First-principles data

Compound & Case & Method & Remark & Result \\
\hline
amorphous InGaZnO4 with an OH coverage of 6.9 nm⁻² & etch step HF(g) → F (on 1 In) + H (on 1 O) (HF splitting its H-F bond, starting over Zn and O), 1.16 nm^2 surface supercell & r2SCAN+rVV10 & one patch of a glass that a learned potential made; the surface is metastable, as it has a lower form & transition-state Bader charge of the reacting Zn atom 1.31 e; transition-state Bader charge of the reacting O atom -1.32 e; transition-state Bader charge of the reacting F atom -0.79 e; transition-state Bader charge of the reacting H atom 0.70 e \\
bare WZ ZnO (10-10) surface & etch step COF2(g) → COF (on 1 O and 1 Zn) + F (on 2 Zn) (COF2 breaking its C-F bond), supercell cross-section 1.34 nm² & r2SCAN+rVV10 & the saddle covers only a later part of the step; charges from the smooth valence density & transition-state Bader charge q of the reacting zinc atom 1.32 e; transition-state Bader charge q of the reacting oxygen atom -1.24 e; transition-state Bader charge q of the reacting carbon atom 2.31 e; transition-state Bader charge q of the reacting fluorine atom -0.62 e \\